According to LDA on r²SCAN+rVV10 geometries, B_Al substitutional defect at the 180° DW on (10-10) in wz-AlN (the zigzag inversion boundary IDB*, at +4% biaxial strain across the polar axis, charge 0, one defect per 94 Å² of wall) (remark: not checked against measurements) has a trapping energy of the defect at the domain wall, positive if attractive of 0.063 eV and a defect energy offset between the two domains, magnitude of 0.000 eV.

According to optB88-vdW//rev-vdW-DF2, the reaction Ir(Me-amd)* + H* → Ir* + HMe-amd* on Ir(111) (HMe-amd: N,N'-dimethylacetamidine, Me-amd: N,N'-dimethylacetamidinate) (remark: the same calculation in rev-vdW-DF2 missed its lab check; the saddle is only one stage's, and another may be higher; DFT didn't follow the whole path) has an energy barrier measured from the isolated adsorbed reactants of 1.18 eV.

At the DFT-r2SCAN level, an In atom (bonded to 5 O; to 6 O without the defect; 3.64 Å from the defect) at interstitial H (charge -1; as H on metal; nearest metals In at 1.8 Å, In at 2.1 Å, Zn at 2.5 Å, Ga at 2.5 Å and Zn at 3.2 Å) in a-In–Ga–Zn–O with cation ratio In:Ga:Zn = 4:2:3 (remark: such values missed their lab check, which had only other elements; a learned potential made the glass; usually not the lowest form at this charge) shows a C_Q(¹¹⁵In) of 210 MHz and an asymmetry η_Q of the quadrupole coupling tensor of 0.42.

At the PBE0-D3(BJ)//ωB97X-D3(BJ) level, the gas-phase dissociative electron attachment e⁻ + Zr(NMe2)4 → Zr(NMe2)3⁻ + NMe2 (remark: not checked against measurements) shows a 0 K thermochemical threshold energy of 3.56 eV.

According to rev-vdW-DF2//r²SCAN+rVV10, (dimethylamino)trimethylsilane adsorbed on AlN(0001) fully covered by NH₂ and NH₃ in a 3:1 ratio, one per top Al site (1.00 nm² cell) (remark: not checked against measurements; the polar slab has an unscreened field) has an energy change on adsorption of the intact molecule (negative if bound) of -0.55 eV.

At the optB88-vdW//rev-vdW-DF2 level, the reaction Ti(N(CH3)2)2(NH3)* → Ti(HN(CH3)2)(N(CH3)2)(NH2)* on N/Ti-terminated TiN(100) (remark: this method puts whole depositions too far uphill) shows a reaction energy for separately adsorbed reactants and products of -0.05 eV.

According to DFT-r2SCAN, the C_{S}-Ti_{Mo} associate in 2H-moly disulfide in #194 (2H polytype, at the measured lattice, charge -1, Cs symmetry, local vibrational mode: the 2nd highest of 3) has a ¹²C→¹³C isotope shift of the harmonic frequency for the defect's C atom of -21.8 cm-1.

At the PBEsol ΔSCF on r²SCAN+rVV10 geometries level, an O atom (in a molecule with no bond to the surface; bonded to H and C; accepting 2 H bonds from O, donating an H bond to O) of intact adsorbed MeOH on hydroxylated α-Al₂O₃ (0001) facet with bridge-bonded OH at a surface concentration of 15.3/nm² (coverage 0.73 per nm²) (remark: not checked against measurements) shows a ΔBE(O 1s) vs. O bonded to H and C in MeOH(g) of -2.28 eV.

According to LAK on r²SCAN geometries, an In atom (bonded to 5 O; 3.96 Å from the defect) at an O vacancy holding one H (charge -1; as H on metal; the missing O was bonded to 1 Ga and 2 Zn; nearest metals Ga at 1.5 Å, Zn at 1.7 Å, Zn at 1.8 Å, Zn at 2.7 Å and Ga at 3.3 Å) in a-In–Ga–Zn–O with cation ratio In:Ga:Zn = 1:3:6 (remark: such values missed their lab check, which had only other elements; a learned potential made the glass; metals trap two of the electrons, and in HSE06 such forms are almost never as stable as charge +1) has a C_Q(¹¹⁵In) of 191 MHz.

According to rev-vdW-DF2, the surface reaction Al(CH₃)₃* + TiCl₄* → Al(CH₃)₃Cl* + TiCl₃* on the Al-terminated γ-TiAl(110) surface (remark: this method puts whole depositions too far uphill) has a reaction energy for separately adsorbed reactants and products of 0.69 eV.

According to DFT-HSE06, Re_{Zn} in ZnInGaO₄ (IGZO) in #160 (remark: this charge state isn't settled) has a distance between Re and its nearest neighbor O in the +5 charge state of 1.73 Å, a Δr(Re) from the lattice site, q = +5 of 0.03 Å, a distance between Re and its nearest neighbor O in the +4 charge state of 1.75 Å, a Δr(Re) from the lattice site, q = +4 of 0.08 Å, a distance between Re and its nearest neighbor O in the +3 charge state of 1.84 Å and a Δr(Re) from the lattice site, q = +3 of 0.14 Å.

At the rev-vdW-DF2 level, the tetragonal MoSi₂(110) surface (Mo/Si-terminated) containing one Ga-on-Mo point defect 2.3 Å deep (remark: this method missed its lab check on pure metals) shows a substitutional impurity formation energy (μ_Ga set by gaseous GaH₃ minus 3/2 H₂, μ_Mo by bulk solid Mo) of 1.94 eV and an energy of segregation from the corresponding site 4.6 Å deep to this site (negative if favorable) of -0.61 eV.

According to ωB97M-V//ωB97X-D3(BJ), gaseous Ir(OAc) (name: (acetato)iridium) (remark: a ground state's spin is unsure) has a spin multiplicity of the ground state of 3.

According to r²SCAN-D4//ωB97X-D3(BJ), the gas-phase dissociation MoO2Cl(OEt) → MoO2(OEt) + Cl (remark: not checked against measurements) has a 0 K bond dissociation energy of 4.45 eV.

At the DD-RSH-CAM level, In on Nb's site in B-Nb2O5 in C2/c (remark: a further charge may be stable) shows a highest stable charge state of 0.00 e and a lower end of the stable charge-state range of -2 e.

According to transition-state theory on HSE06-D3(BJ)//r²SCAN+rVV10, dimethylbis(methylcyclopentadienyl)hafnium adsorbed on a full inhibitor layer of aniline (bound by aniline + OH* → C6H6N* + H2O; 4.2 per nm²), less one molecule per cell, on a-HfO₂ with a surface OH coverage of 6.7 per nm² (1.19 nm² cell) (remark: not checked against measurements; one patch of a glass that a learned potential made; with estimated vibrations) has an Arrhenius activation energy for molecular desorption (250 °C) of 0.79 eV, a log10(k_des/s⁻¹) for molecular desorption at 150 °C of 8.9, a log10(k_des/s⁻¹) for molecular desorption at 250 °C of 10.8 and a log10(k_des/s⁻¹) for molecular desorption at 350 °C of 12.0.

According to transition-state theory on CCSD(T)//PBE0-D3(BJ), the gas-phase reaction Ge(OEt)4 + NH3 → Ge(NH2)(OEt)3 + EtOH (remark: not checked against measurements; the barrier from the reactants' complex may be much higher) has a decadic logarithm of the rate per molecule (s⁻¹) at T = 200 °C with 100 Pa of the co-reactant of -7.0, a decadic logarithm of the rate per molecule (s⁻¹) at T = 300 °C with 100 Pa of the co-reactant of -5.4 and a decadic logarithm of the rate per molecule (s⁻¹) at T = 400 °C with 100 Pa of the co-reactant of -4.2.

At the DFT-r2SCAN level, a freestanding 0.72-nm-thick (100)-oriented thin film of Cu (copper) in #225 (4 atomic layers, with 7.8 Cl atoms/nm² adsorbed in an ordered layer on the top face, 300 K, current along [011], by projection on atomic spheres) shows a fraction of the ballistic conductance carried by the adsorbed Cl atoms of 3.6 %, a layer-resolved ballistic conductance fraction (layer 1 from the top) of 22.1 %, a layer-resolved ballistic conductance fraction (layer 2 from the top) of 24.5 %, a layer-resolved ballistic conductance fraction (layer 3 from the top) of 25.5 % and a layer-resolved ballistic conductance fraction (layer 4 from the top) of 24.3 %.

At the DD-PBE0 on r²SCAN+rVV10 geometries level, perovskite-phase SrTiO₃ with Hf occupying 1 of the Ti sites in 4 formula units ((111) film at +2% biaxial strain, space group P1) (remark: not checked against measurements; for one orientation of the dopants) shows a computed energy gap of 4.14 eV.

According to LAK on r²SCAN geometries, an O atom (bonded to 3 In; to 2 In and 1 Zn without the defect; 2.65 Å from the defect) at interstitial H (charge -1; as H on metal; nearest metals Zn at 1.6 Å, Zn at 1.7 Å, In at 2.6 Å, In at 2.7 Å and In at 3.5 Å) in amorphous In-Ga-Zn oxide (In:Ga:Zn = 3:1:1) (remark: such values missed their lab check; a learned potential made the glass; usually not the lowest form at this charge; includes a lasting rearrangement of the glass) has a ¹⁷O QCC (C_Q) of 4.78 MHz.

At the rev-vdW-DF2 level, Al/Ir-terminated IrAl(110) with adsorbed cyclo-CCCCHCH (remark: this method missed its lab check) shows a formation energy ΔE_f with respect to gaseous CH₄ and H₂ of 7.80 eV.

At the B2GP-PLYP-D3(BJ)//ωB97X-D3(BJ) level, the gas-phase dissociative electron attachment e⁻ + tmeda → CH2NMe2⁻ + CH2NMe2 (parent molecule: tetramethylethylenediamine) (remark: not checked against measurements) shows a 0 K thermochemical threshold energy of 3.26 eV.

According to RPBE//r²SCAN+rVV10, the reaction La(acac)2* + F* + Hacac(g) → La(acac)3* + HF(g) at a top La atom (originally bonded to 9 F) on LaF₃(0001) surface (1.33 nm² cell) (remark: not checked against measurements; a state may be metastable) has a ΔE_uptake of the ligand of 2.04 eV.

According to ωB97M-V//ωB97X-D3(BJ), gaseous Co(OMe) (name: methoxocobalt) (remark: not checked against measurements; a ground state's spin is unsure; spin-contaminated; not a one-electron transition, so may not be a spectrum's first strong band) has a vertical ionisation energy (VIE) of 7.79 eV.